Q: What does DFT (r2SCAN) give for In4SnO8 (space group C2/m) (-2.4% uniaxial strain along [001])?
A: The lowest optical phonon at the zone centre (negative if imaginary) is 62.36 cm⁻¹, the mean electronic relative permittivity is 4.017 and the long-wavelength refractive index (mean over directions) is 2.004.